DFT results

clean (110) facet of Mo, MoO2Cl2 adsorbed on a full inhibitor layer of benzoic acid (bound by PhCOOH → C7H5O2* + ½ H2; 2.0 per nm²), less one molecule per cell,, slab cell with a surface area of 1.54 nm² by optB88-vdW//r²SCAN+rVV10 (remark: not checked against measurements) -> molecular adsorption energy (negative if bound) -5.09 eV